Relaxed structures from a DFT study of the reaction Si-O + HBr → Si-Br + H-O of one molecule with one Si-O bond in organosilicate glass (SiCOH) with one methyl group to three Si (modelled as Si30C10O55H30)

They can include metastable forms, forms that only their symmetry keeps from distorting, and reference structures, such as a clean host or a free molecule. Many lattices were held, and may come from another functional. Learned potentials proposed many of the starting structures, and made any amorphous part.

A cell of the film with the gas or its products, at a minimum along the reaction's path (1 Br, 10 C, 31 H, 55 O and 30 Si atoms), relaxed in r2SCAN+rVV10:
127
Lattice="11.9381 -0.1924 -0.2767 -0.1928 12.2302 -0.2485 -0.2786 -0.251 11.684" pbc="T T T"
C 9.08 10.138 -0.154
O 5.724 2.996 -0.101
O 3.276 4.053 -0.082
Si 3.528 7.709 -0.061
Si 7.303 10.58 -0.006
Si 4.152 2.715 0.201
O 2.445 6.534 0.174
O 2.9 9.186 0.178
O 1.338 11.273 0.17
Si 2.112 4.981 0.564
O 7.614 4.642 0.69
O 10.246 4.951 0.677
H 9.549 10.077 0.835
O 7.116 12.018 0.769
O 4.765 7.461 0.941
O 6.533 9.427 0.858
H 9.115 1.989 1.328
H 11.024 0.319 1.426
Si 8.976 4.442 1.56
H 0.501 1.581 1.706
Si 0.946 11.456 1.732
O 4.001 2.374 1.805
Si 5.875 8.275 1.777
C 9.305 2.728 2.115
C 0.058 0.694 2.172
O 0.205 10.08 2.198
O 7.001 7.238 2.271
H 1.502 7.266 2.268
H 10.355 2.639 2.41
C 1.96 4.673 2.376
Si 6.859 0.156 2.518
H 1.872 3.593 2.535
O 6.367 1.674 2.699
O 5.419 11.46 2.705
O 2.287 11.578 2.684
H 1.065 5.146 2.791
H 2.831 5.027 2.937
O 8.77 5.381 2.87
H 2.792 8.274 2.936
H 11.817 0.72 2.953
H 8.691 2.469 2.979
Si 4.975 2.408 3.081
C 1.805 7.848 3.137
O 5.143 8.904 3.09
O 8.101 -0.091 3.534
O 5.427 3.914 3.468
Si 7.769 6.49 3.474
Si 0.576 9.145 3.484
O 11.108 8.278 3.642
Si 5.246 10.33 3.846
H 1.896 7.179 3.999
O 9.153 10.028 3.997
O 8.652 7.522 4.31
Si 2.376 11.247 4.279
O 4.274 1.785 4.405
Si 9.787 8.634 4.481
Si 8.046 11.092 4.513
O 6.726 5.866 4.553
O 1.211 10.169 4.621
O 3.866 10.655 4.636
O 6.621 10.301 4.752
Si 5.914 4.525 4.883
H 6.758 1.424 5.307
O 2.283 0.396 5.354
H 10.102 5.454 5.456
O 6.913 3.43 5.644
O 6.537 0.564 5.702
Si 3.407 1.49 5.752
O 4.582 4.829 5.762
O 10.21 8.647 6.04
O 2.862 2.9 6.347
Br 9.315 -0.234 6.467
C 9.974 5.789 6.49
H 8.903 5.891 6.692
O 0.497 7.403 6.663
Si 3.43 4.348 6.815
Si 10.846 7.372 6.817
O 4.256 0.789 6.939
O 2.155 5.339 6.912
H 7.535 8.989 7.008
H 10.366 5.005 7.147
Si 5.843 0.655 7.184
Si 7.242 3.279 7.253
Si 1.674 6.752 7.56
O 2.982 7.708 7.603
O 6.339 2.058 7.83
O 8.755 3.002 7.76
O 6.788 4.695 7.857
O 5.984 11.623 7.854
C 7.65 9.26 8.062
H 8.599 9.789 8.173
O 4.176 4.355 8.27
O 5.374 6.748 8.286
O 10.782 7.758 8.397
O 4.845 9.326 8.441
H 2.028 9.695 8.517
Si 4.239 7.854 8.614
H 7.718 8.324 8.629
Si 6.199 10.213 8.649
Si 5.513 5.197 8.704
H 10.564 0.82 9.129
O 1.056 6.618 9.071
H 1.305 11.204 9.056
C 2.046 10.438 9.317
H 3.025 10.915 9.309
Si 9.068 2.763 9.369
H 8.893 0.323 9.473
C 9.667 1.061 9.707
H 3.445 1.304 9.797
O 10.171 3.856 9.837
Si -0.159 7.428 9.836
O 3.758 7.472 10.097
O 7.679 3.02 10.185
O 6.306 10.535 10.239
O 5.845 4.968 10.264
O 10.98 6.255 10.546
O 0.327 8.697 10.69
H 9.918 0.969 10.77
C 3.332 1.059 10.859
Si 1.533 9.76 10.948
H 9.358 10.62 10.936
H 2.292 0.781 11.042
Si 10.861 4.72 11.018
H 8.927 8.91 11.05
H 3.96 0.188 11.076
Si 6.578 3.776 11.099
O 0.405 4.331 11.566

A cell of the film after the reaction (1 Br, 10 C, 31 H, 55 O and 30 Si atoms), relaxed in r2SCAN+rVV10:
127
Lattice="11.9381 -0.1924 -0.2767 -0.1928 12.2302 -0.2485 -0.2786 -0.251 11.684" pbc="T T T"
C 9.078 10.126 -0.156
O 5.714 2.973 -0.137
O 3.279 4.059 -0.082
O 0.681 4.572 -0.099
Si 3.512 7.715 -0.058
Si 7.306 10.584 -0.009
Si 4.145 2.713 0.194
O 2.435 6.534 0.173
O 2.871 9.186 0.182
O 1.31 11.272 0.169
Si 2.112 4.981 0.57
O 7.596 4.601 0.71
O 10.226 4.936 0.666
O 6.523 9.434 0.849
H 9.547 10.058 0.833
O 7.132 12.022 0.769
O 4.749 7.472 0.946
H 11.01 0.312 1.448
H 9.159 1.978 1.378
Si 8.969 4.431 1.569
H 0.482 1.58 1.729
Si 0.936 11.453 1.735
O 4.012 2.379 1.8
Si 5.869 8.282 1.771
C 0.045 0.687 2.19
C 9.323 2.733 2.155
O 0.202 10.075 2.205
O 6.994 7.239 2.256
H 1.508 7.266 2.272
C 1.974 4.674 2.385
Si 6.873 0.165 2.515
H 10.37 2.671 2.466
H 1.884 3.595 2.544
O 6.379 1.684 2.692
O 5.431 11.469 2.701
O 2.285 11.576 2.676
H 1.085 5.149 2.808
H 2.851 5.024 2.938
O 8.768 5.391 2.863
H 2.798 8.28 2.932
H 11.808 0.704 2.974
H 8.702 2.476 3.015
Si 4.985 2.415 3.076
C 1.814 7.85 3.139
O 5.15 8.913 3.09
O 8.112 -0.081 3.535
O 5.434 3.921 3.466
Si 7.765 6.501 3.463
Si 0.583 9.143 3.491
O 11.118 8.273 3.654
Si 5.256 10.34 3.843
H 1.912 7.182 4
O 9.172 10.041 4.001
O 8.646 7.54 4.292
Si 2.382 11.252 4.273
O 4.283 1.79 4.399
O 6.725 5.879 4.547
Si 9.791 8.638 4.481
Si 8.059 11.1 4.512
O 1.222 10.171 4.622
O 3.876 10.668 4.63
O 6.634 10.307 4.746
Si 5.919 4.535 4.88
O 2.289 0.404 5.343
H 6.762 1.428 5.304
H 10.115 5.461 5.407
O 6.922 3.442 5.641
O 6.539 0.568 5.697
Si 3.414 1.496 5.744
O 4.588 4.837 5.763
O 10.203 8.637 6.043
O 2.869 2.906 6.341
C 9.984 5.774 6.448
Br 9.317 -0.228 6.473
H 8.911 5.867 6.65
O 0.499 7.401 6.666
Si 3.437 4.352 6.816
Si 10.843 7.356 6.808
O 4.259 0.796 6.934
O 2.16 5.34 6.918
H 7.535 9.004 7
H 10.379 4.979 7.09
Si 5.846 0.66 7.181
Si 7.248 3.286 7.251
Si 1.676 6.752 7.564
O 2.984 7.709 7.607
O 6.344 2.064 7.824
O 8.76 3.005 7.756
O 6.794 4.701 7.86
O 5.984 11.628 7.851
C 7.647 9.264 8.058
H 8.6 9.785 8.177
O 4.184 4.355 8.27
O 5.374 6.751 8.302
O 10.763 7.72 8.392
O 4.846 9.33 8.445
H 2.019 9.696 8.519
Si 4.238 7.859 8.621
H 7.707 8.322 8.616
Si 6.2 10.219 8.648
Si 5.518 5.198 8.71
H 10.558 0.803 9.13
O 1.056 6.617 9.074
H 1.308 11.213 9.055
C 2.038 10.438 9.32
H 3.023 10.904 9.321
Si 9.075 2.758 9.364
H 8.882 0.319 9.466
C 9.66 1.052 9.702
H 3.403 1.295 9.801
O 10.187 3.842 9.83
Si -0.169 7.417 9.834
O 3.749 7.485 10.103
O 7.69 3.022 10.183
O 6.312 10.548 10.236
O 5.853 4.964 10.27
O 10.983 6.243 10.554
O 0.303 8.7 10.675
H 9.904 0.959 10.767
C 3.295 1.059 10.865
Si 1.51 9.761 10.946
H 9.365 10.604 10.937
Si 10.86 4.708 11.02
H 8.917 8.898 11.045
H 3.911 0.18 11.083
H 2.252 0.796 11.059
Si 6.576 3.76 11.097

A cell of the film after the gas was taken out (10 C, 30 H, 55 O and 30 Si atoms), relaxed in r2SCAN+rVV10:
125
Lattice="11.9381 -0.1924 -0.2767 -0.1928 12.2302 -0.2485 -0.2786 -0.251 11.684" pbc="T T T"
Si 3.522 7.648 -0.215
C 9.08 9.707 -0.234
O 2.977 9.171 -0.1
O 5.772 3.087 0.021
O 1.252 11.118 -0.021
O 3.322 4.13 0.068
O 0.734 4.553 0.118
O 2.366 6.595 0.173
Si 7.38 10.204 0.23
H 0.056 1.537 0.263
Si 4.208 2.798 0.329
Si 2.16 5.068 0.708
O 10.287 5.084 0.689
O 4.788 7.394 0.738
H 9.715 9.72 0.654
O 7.686 4.711 0.816
O 7.364 11.633 1.031
C 0.548 1.402 1.229
H 1.44 2.032 1.241
O 6.757 9.098 1.247
Si 0.816 11.891 1.329
H 9.405 2.197 1.647
H 11.684 7.674 1.587
H 11.817 1.582 1.734
Si 9.068 4.642 1.669
O 11.52 10.849 1.701
O 4.096 2.468 1.936
Si 5.731 8.025 1.867
H 1.383 8.427 2.252
C 9.384 2.989 2.405
O 6.435 1.432 2.538
C 2.17 5.009 2.548
O 6.554 6.832 2.548
O 2.011 11.871 2.461
Si 6.808 -0.128 2.624
C 0.364 8.327 2.642
O 5.228 11.278 2.603
H 10.346 2.988 2.928
H 2.038 3.984 2.907
H 3.12 5.384 2.947
O 8.924 5.742 2.868
Si 11.623 9.754 2.906
H 1.364 5.624 2.96
O 4.787 8.712 2.994
Si 5.201 2.314 3.097
H 8.607 2.727 3.13
O 10.107 9.594 3.445
O 5.824 3.744 3.537
H 0.405 7.65 3.503
Si 7.716 6.521 3.612
Si 4.794 10.158 3.7
O 7.557 11.855 3.676
Si 2.039 11.414 4.024
O 8.271 7.88 4.258
O 3.329 10.468 4.275
O 0.668 10.607 4.329
O 4.552 1.648 4.423
Si 9.343 8.988 4.721
O 7.068 5.651 4.815
O 5.91 10.187 4.888
Si 6.209 4.306 5.005
Si 7.258 11.089 5.071
H 10.132 5.249 5.163
O 2.367 0.466 5.265
O 8.528 10.178 5.448
Si 3.673 1.294 5.736
O 10.429 8.362 5.72
O 7.143 3.194 5.776
O 4.825 4.608 5.806
C 10.079 5.545 6.216
O 0.654 7.101 6.439
O 7.199 -0.092 6.516
O 3.232 2.639 6.522
H 9.025 5.658 6.488
Si 10.998 7.097 6.545
O 4.57 0.373 6.722
H 10.489 4.724 6.816
O 2.347 5.083 6.824
Si 3.674 4.156 6.867
H 7.367 9.022 7.264
Si 7.346 3.059 7.388
Si 1.822 6.512 7.395
O 3.115 7.499 7.441
Si 5.992 0.382 7.494
O 6.328 1.907 7.93
O 6.935 4.517 7.948
O 8.826 2.741 7.966
O 10.899 7.503 8.125
H 8.441 10.033 8.238
O 5.545 6.674 8.264
C 7.577 9.366 8.28
H 2.146 9.674 8.319
O 4.331 4.307 8.352
Si 4.293 7.672 8.543
O 5.743 11.632 8.521
O 4.784 9.195 8.553
Si 5.684 5.135 8.752
H 1.131 11.035 8.792
O 1.163 6.408 8.89
H 7.861 8.479 8.857
Si 6.059 10.103 9.008
C 1.975 10.409 9.109
H 2.859 11.047 9.168
H 8.649 0.155 9.498
H 10.397 0.442 9.45
Si 9.101 2.537 9.584
Si -0.074 7.213 9.614
C 9.46 0.766 9.913
H 3.627 1.387 9.915
O 3.704 7.169 9.949
O 10.309 3.506 10.065
O 6.005 5.001 10.326
O 11.047 6.031 10.305
O 7.744 2.973 10.369
O 0.384 8.509 10.459
O 6.115 10.113 10.63
Si 1.513 9.665 10.726
H 9.258 10.124 10.713
H 9.509 0.562 10.988
H 2.342 0.908 11.032
C 3.405 1.142 10.96
H 8.812 8.44 11.04
Si 10.936 4.614 11.068
H 3.977 0.243 11.22
Si 6.666 3.817 11.229

A cell of the film with the gas or its products, at a minimum along the reaction's path (1 Br, 10 C, 31 H, 55 O and 30 Si atoms), relaxed in r2SCAN+rVV10:
127
Lattice="12.0529 -0.1665 0.149 -0.1665 11.8521 0.194 0.1479 0.1981 12.4905" pbc="T T T"
O 10.356 0.094 0.269
O 3.788 9.088 0.516
C 8.414 9.474 0.496
H 9.494 9.627 0.5
H 2.858 3.894 0.628
O 4.262 1.137 0.716
Si 2.673 1.473 0.814
Si 8.704 5.354 0.851
H 7.957 10.318 1.016
H 8.192 8.574 1.075
O 6.705 2.034 1.212
O 5.662 7.337 1.152
C 2.374 3.21 1.335
H 10.267 7.199 1.288
H 1.303 3.442 1.359
O 9.359 2.146 1.533
Si 10.128 0.74 1.729
Si 5.492 1.105 1.736
H 2.78 6.299 1.665
Si 4.379 8.166 1.721
O 1.951 0.409 1.839
O 7.904 4.305 1.811
C 9.704 6.481 1.892
Si 7.929 2.718 2.031
O 5.871 11.442 2.137
H 2.794 3.402 2.328
C 3.113 7.027 2.41
O 11.53 0.994 2.499
H 10.419 5.873 2.456
H 9.095 7.036 2.613
O 9.024 11.574 2.736
H 2.24 7.587 2.758
Si 0.752 0.317 2.923
O 4.934 9.099 2.937
O 4.962 1.646 3.182
H 3.525 6.476 3.262
H 11.743 7.558 3.34
Si 5.729 10.41 3.388
O 0.093 10.644 3.373
O 7.776 2.347 3.583
O 7.224 10.048 3.909
Si 8.594 10.883 4.13
O 1.244 0.929 4.322
C 11.745 7.819 4.4
Si 4.974 0.932 4.647
Si 11.354 9.592 4.649
O 9.745 9.858 4.574
O 4.926 11.178 4.579
H 0.684 7.762 4.657
H 1.756 3.711 4.834
H 11.017 7.178 4.907
O 8.548 0.237 5.008
Si 7.789 1.677 5.041
O 3.648 1.324 5.425
H 6.175 7.744 5.43
O 6.252 1.452 5.499
Si 2.046 1.457 5.626
C 1.605 3.23 5.808
H 6.85 6.189 5.946
O 8.549 2.717 5.988
H 0.555 3.363 6.086
H 5.106 6.478 6.059
O 11.812 10.084 6.126
C 6.09 6.944 6.172
H 2.23 3.753 6.536
O 1.72 0.514 6.901
H 11.865 6.887 7.218
O 9.662 4.627 7.415
H 0.573 5.486 7.415
Si 8.89 3.211 7.476
Si 11.288 10.175 7.649
Si 6.313 7.595 7.875
O 3.152 10.324 7.901
O 10.424 11.518 7.875
C 12.02 6.123 7.985
O 7.734 8.391 7.99
O 10.354 8.903 7.97
O 9.822 2.087 8.188
O 5.122 8.641 8.23
Si 1.894 11.287 8.24
O 8.039 0.101 8.323
O 7.516 3.342 8.316
H 3.582 5.033 8.274
O 0.558 10.371 8.439
Si 9.583 0.532 8.572
Si 10.401 5.508 8.588
H 0.535 6.751 8.651
Si 9.117 8.292 8.817
Si 4.393 9.917 8.877
O 5.378 11.201 8.937
Br 1.188 3.106 9.012
O 6.31 6.371 8.959
H 3.325 6.616 9.029
O 9.455 6.736 9.068
C 3.615 5.577 9.223
O 2.446 0.174 9.434
Si 6.673 11.858 9.628
Si 7.056 3.026 9.841
O 10.512 4.534 9.877
H 2.869 5.127 9.88
Si 5.298 5.548 9.937
O 6.524 1.504 9.966
O 9.818 0.364 10.168
H 0.424 3.161 10.219
O 5.869 4.044 10.191
O 8.989 9.122 10.199
O 3.862 9.525 10.353
O 0.208 0.354 10.728
H 1.262 7.909 10.707
O 8.351 3.222 10.813
Si 1.798 0.194 10.911
O 7.139 10.939 10.866
Si 9.86 3.736 11.106
Si 10.865 0.841 11.291
O 6.69 8.413 11.273
Si 7.858 9.552 11.302
O 10.865 2.47 11.364
O 5.274 6.244 11.416
H 2.496 6.945 11.542
C 1.9 7.861 11.596
Si 2.967 9.358 11.699
O 2.275 1.453 11.795
O 2.012 10.671 11.86
Si 6.388 7.119 12.192
O 9.861 4.711 12.384
O 7.766 6.303 12.401
H 1.245 7.795 12.471

A cell of the film with the gas or its products, at a minimum along the reaction's path (1 Br, 10 C, 31 H, 55 O and 30 Si atoms), relaxed in r2SCAN+rVV10:
127
Lattice="12.0529 -0.1665 0.149 -0.1665 11.8521 0.194 0.1479 0.1981 12.4905" pbc="T T T"
O 10.325 0.074 0.262
O 3.785 9.085 0.52
C 8.379 9.469 0.535
H 2.803 3.863 0.609
H 9.461 9.604 0.551
O 4.274 1.134 0.715
Si 2.68 1.446 0.839
Si 8.709 5.361 0.829
H 7.931 10.326 1.039
H 8.132 8.578 1.118
O 6.724 2.027 1.197
O 5.644 7.318 1.154
C 2.365 3.184 1.349
H 10.261 7.215 1.271
H 1.29 3.391 1.406
O 9.381 2.143 1.544
Si 10.136 0.725 1.723
Si 5.508 1.106 1.731
H 2.759 6.312 1.696
Si 4.375 8.166 1.728
O 7.922 4.3 1.785
O 1.987 0.377 1.879
C 9.71 6.486 1.872
Si 7.944 2.714 2.02
O 5.885 11.444 2.139
H 2.817 3.403 2.321
H 10.435 5.876 2.422
C 3.101 7.045 2.432
O 11.552 0.96 2.473
H 9.104 7.027 2.605
O 9.031 11.573 2.748
H 2.234 7.617 2.775
Si 0.761 0.291 2.934
O 4.947 9.1 2.935
O 4.976 1.655 3.173
H 3.509 6.499 3.289
H 11.72 7.555 3.333
Si 5.733 10.415 3.391
O 0.097 10.62 3.39
O 7.771 2.355 3.572
O 7.225 10.052 3.922
Si 8.595 10.889 4.142
O 1.221 0.91 4.339
C 11.713 7.8 4.397
Si 4.97 0.943 4.638
O 9.742 9.866 4.599
O 4.924 11.188 4.575
H 0.644 7.721 4.661
Si 11.348 9.577 4.663
H 1.685 3.697 4.791
H 10.968 7.163 4.885
O 8.543 0.25 5.011
Si 7.783 1.688 5.03
O 3.638 1.337 5.405
H 6.232 7.785 5.434
O 6.247 1.465 5.494
Si 2.037 1.467 5.625
C 1.577 3.237 5.78
H 6.872 6.213 5.945
O 8.554 2.734 5.965
H 5.131 6.531 6.032
H 0.534 3.35 6.093
O 11.816 10.045 6.145
C 6.121 6.979 6.166
H 2.206 3.778 6.488
O 1.731 0.53 6.912
H 11.865 6.779 7.107
O 9.632 4.63 7.441
Si 8.871 3.204 7.464
H 0.602 5.446 7.484
Si 11.294 10.164 7.666
Si 6.33 7.61 7.878
O 3.157 10.339 7.919
O 10.414 11.503 7.861
C 12.017 6.107 7.956
O 7.762 8.382 8.017
O 10.379 8.887 8.026
O 9.811 2.084 8.173
O 5.149 8.67 8.225
O 8.033 0.096 8.323
O 7.481 3.317 8.277
H 3.553 5.068 8.262
Si 1.899 11.304 8.252
O 0.564 10.387 8.452
Si 9.58 0.525 8.562
Si 10.402 5.511 8.586
H 0.5 6.836 8.579
Si 9.133 8.282 8.863
Si 4.402 9.928 8.889
O 6.307 6.378 8.951
H 3.336 6.66 9.011
O 5.372 11.221 8.969
Br 1.27 3.042 9.144
O 9.47 6.721 9.123
C 3.602 5.615 9.207
O 2.436 0.2 9.448
H 0.108 3.843 9.44
Si 6.681 11.864 9.645
Si 7.047 3.041 9.817
O 10.608 4.504 9.86
H 2.85 5.185 9.87
Si 5.285 5.556 9.922
O 6.553 1.512 9.991
O 9.821 0.354 10.153
O 5.844 4.043 10.157
O 8.992 9.104 10.246
O 3.869 9.507 10.356
H 1.303 7.847 10.695
O 0.192 0.316 10.75
O 8.357 3.301 10.751
Si 1.78 0.173 10.927
O 7.15 10.94 10.878
Si 9.879 3.734 11.095
Si 10.857 0.832 11.289
O 6.671 8.418 11.284
Si 7.847 9.549 11.331
O 10.821 2.45 11.376
O 5.27 6.237 11.407
H 2.527 6.911 11.574
C 1.922 7.822 11.598
Si 2.969 9.334 11.697
O 2.268 1.404 11.834
O 1.994 10.631 11.84
Si 6.374 7.114 12.192
O 9.871 4.74 12.346
O 7.759 6.308 12.394
H 1.249 7.766 12.46

A cell of the film with the gas or its products, at a minimum along the reaction's path (1 Br, 10 C, 31 H, 55 O and 30 Si atoms), relaxed in r2SCAN+rVV10:
127
Lattice="12.0529 -0.1665 0.149 -0.1665 11.8521 0.194 0.1479 0.1981 12.4905" pbc="T T T"
H 9.999 2.522 0.174
O 10.866 0.523 0.287
O 3.579 9.014 0.605
O 4.175 1.302 0.672
C 2.024 3.133 0.734
Si 2.548 1.372 0.788
H 0.936 3.248 0.765
Si 8.611 5.565 0.899
O 6.7 2.022 1.127
O 5.346 7.132 1.062
H 8.719 9.386 1.064
O 9.38 2.213 1.544
Si 5.431 1.153 1.648
H 2.451 3.664 1.593
O 7.852 4.325 1.63
Si 10.295 0.855 1.743
H 10.13 7.297 1.788
Si 4.255 8.107 1.774
Si 7.881 2.762 1.946
O 5.747 11.461 1.975
H 2.534 6.377 2.054
O 2.04 0.682 2.188
C 9.409 6.586 2.194
O 9.142 11.574 2.51
O 11.521 1.172 2.746
C 3.039 7.097 2.704
H 8.662 7.152 2.763
O 5.037 9.061 2.837
H 9.93 5.928 2.898
O 4.977 1.667 3.128
Si 0.77 0.524 3.168
H 2.281 7.738 3.161
Si 5.729 10.442 3.239
H 11.846 7.661 3.413
O 7.707 2.47 3.501
H 3.542 6.542 3.503
O 0.16 10.817 3.472
O 7.261 10.17 3.708
Si 8.647 10.968 3.939
C 11.786 7.953 4.464
O 9.757 9.934 4.452
O 4.923 11.165 4.458
Si 4.97 0.913 4.571
O 1.133 1.125 4.61
Si 11.363 9.725 4.664
O 8.623 0.356 4.784
H 0.699 7.906 4.783
Si 7.776 1.74 4.931
H 11.026 7.329 4.945
H 5.746 8.099 5.299
O 3.662 1.294 5.385
O 6.272 1.397 5.413
H 6.185 6.398 5.525
H 1.978 3.9 5.686
Si 2.118 1.455 5.856
O 8.469 2.809 5.892
H 4.59 6.983 6.041
C 5.651 7.243 5.973
O 11.723 10.263 6.143
C 1.767 3.149 6.454
H 0.71 3.223 6.731
H 0.026 6.715 6.857
O 1.888 0.375 7.031
H 2.361 3.375 7.343
O 9.727 4.642 7.303
Si 8.953 3.221 7.364
O 7.856 8.19 7.491
Si 6.326 7.637 7.633
Si 11.349 10.144 7.703
H 0.733 5.425 7.848
O 9.947 2.059 7.884
C 0.034 6.267 7.854
O 10.395 8.862 7.899
H 3.625 5.161 8.011
O 3.363 10.26 8.015
O 10.556 11.452 8.187
O 7.664 3.322 8.329
O 0.699 10.126 8.35
Si 2.011 11.099 8.324
O 5.446 8.762 8.388
O 8.143 0.184 8.472
Si 10.416 5.533 8.492
Si 9.7 0.645 8.634
O 6.341 6.321 8.605
H 0.405 7.023 8.554
Si 9.061 8.25 8.568
H 3.237 6.672 8.845
C 3.607 5.651 8.99
O 9.44 6.734 8.978
Si 4.564 9.914 9.065
O 5.481 11.239 9.277
Si 6.982 0.114 9.632
H 2.894 5.112 9.621
Si 5.312 5.641 9.674
Si 7.061 3.17 9.821
O 10.49 4.562 9.796
O 8.616 9.12 9.842
O 2.251 11.738 9.786
O 5.76 4.1 9.947
Br 0.741 2.628 9.968
O 6.658 1.633 10.104
O 9.94 0.876 10.215
O 3.937 9.349 10.447
H 1.732 7.095 10.665
O 8.187 3.699 10.877
O 11.912 11.563 11.048
Si 9.724 4.13 11.112
O 5.407 6.433 11.092
O 7.399 11.128 11.077
Si 11.239 1.109 11.175
Si 1.428 11.506 11.164
Si 7.971 9.618 11.257
C 2.239 7.279 11.616
O 6.658 8.709 11.581
O 10.508 2.812 11.735
Si 2.939 8.982 11.681
O 1.669 9.989 11.657
H 2.985 6.496 11.765
O 2.132 0.676 12.079
Si 6.301 7.247 12.157
H 2.532 3.812 12.31
O 9.856 5.176 12.332
O 7.699 6.516 12.447
H 1.482 7.196 12.404
H 9.79 8.557 12.43
H 10.012 10.304 12.407
C 9.269 9.513 12.541

A cell of the film after the reaction (1 Br, 10 C, 31 H, 55 O and 30 Si atoms), relaxed in r2SCAN+rVV10:
127
Lattice="12.0529 -0.1665 0.149 -0.1665 11.8521 0.194 0.1479 0.1981 12.4905" pbc="T T T"
O 10.877 0.517 0.273
O 3.578 9.016 0.605
O 4.183 1.294 0.658
C 2.035 3.127 0.72
H 0.947 3.243 0.718
Si 2.556 1.365 0.773
Si 8.624 5.561 0.887
O 5.344 7.127 1.042
H 8.735 9.385 1.043
O 6.705 2.025 1.112
O 9.387 2.204 1.524
Si 5.439 1.15 1.633
H 2.436 3.651 1.596
O 7.871 4.321 1.623
Si 10.307 0.849 1.73
H 10.145 7.298 1.761
Si 4.263 8.105 1.764
Si 7.891 2.756 1.931
O 5.761 11.46 1.962
H 2.528 6.388 2.062
O 2.048 0.675 2.172
C 9.433 6.583 2.175
O 9.156 11.568 2.501
O 11.53 1.17 2.735
C 3.056 7.096 2.708
H 8.691 7.142 2.757
O 5.054 9.057 2.822
H 9.968 5.924 2.867
O 4.984 1.664 3.113
Si 0.778 0.519 3.155
H 2.316 7.741 3.188
Si 5.741 10.44 3.224
H 11.857 7.655 3.396
O 7.72 2.455 3.484
H 3.57 6.527 3.489
O 0.167 10.812 3.457
O 7.271 10.169 3.697
Si 8.659 10.962 3.929
C 11.796 7.946 4.447
O 9.767 9.925 4.441
O 4.927 11.161 4.441
Si 4.978 0.909 4.556
O 1.144 1.118 4.597
Si 11.373 9.718 4.65
O 8.637 0.348 4.778
H 0.709 7.898 4.768
Si 7.787 1.731 4.917
H 11.035 7.322 4.928
H 5.69 8.143 5.313
O 3.673 1.292 5.373
O 6.282 1.388 5.397
H 6.164 6.445 5.487
H 1.968 3.888 5.681
Si 2.128 1.444 5.846
O 8.479 2.803 5.875
H 4.57 6.989 6.049
C 5.626 7.269 5.967
O 11.733 10.254 6.13
C 1.771 3.135 6.45
H 0.716 3.2 6.739
H 0.035 6.697 6.835
O 1.902 0.357 7.015
Si 8.964 3.212 7.348
H 2.373 3.363 7.334
O 9.74 4.632 7.288
O 7.859 8.177 7.472
Si 6.326 7.637 7.621
Si 11.355 10.133 7.688
H 0.745 5.424 7.845
C 0.043 6.263 7.838
O 9.955 2.048 7.866
O 10.399 8.852 7.88
H 3.623 5.16 7.999
O 3.369 10.24 8.01
O 10.562 11.44 8.173
O 7.675 3.315 8.312
O 0.704 10.113 8.337
Si 2.018 11.083 8.311
O 5.464 8.759 8.4
O 8.148 0.175 8.456
Si 10.426 5.525 8.477
H 0.407 7.03 8.529
Si 9.065 8.239 8.549
Si 9.706 0.635 8.618
O 6.34 6.309 8.579
H 3.235 6.664 8.848
C 3.608 5.644 8.982
O 9.446 6.724 8.962
Si 4.571 9.91 9.064
O 5.481 11.24 9.267
Si 6.988 0.109 9.616
H 2.901 5.098 9.614
Si 5.318 5.633 9.656
Si 7.07 3.166 9.804
O 10.501 4.555 9.781
O 8.62 9.109 9.823
O 2.255 11.727 9.772
O 5.766 4.092 9.925
Br 0.748 2.623 9.959
O 6.671 1.628 10.09
O 9.946 0.868 10.199
O 3.946 9.35 10.449
H 1.742 7.09 10.662
O 8.193 3.701 10.86
O 11.918 11.557 11.033
Si 9.731 4.126 11.095
O 5.421 6.425 11.073
O 7.405 11.118 11.059
Si 11.244 1.104 11.16
Si 7.978 9.609 11.238
Si 1.433 11.499 11.151
C 2.25 7.275 11.612
O 6.666 8.701 11.567
O 1.67 9.983 11.648
O 10.508 2.804 11.718
Si 2.943 8.98 11.679
H 2.998 6.494 11.76
O 2.139 0.67 12.064
Si 6.307 7.24 12.143
H 2.572 3.814 12.312
O 9.865 5.174 12.314
O 7.705 6.511 12.443
H 1.494 7.187 12.401
H 9.796 8.547 12.409
H 10.027 10.292 12.378
C 9.28 9.505 12.518
H 10.14 2.708 12.646
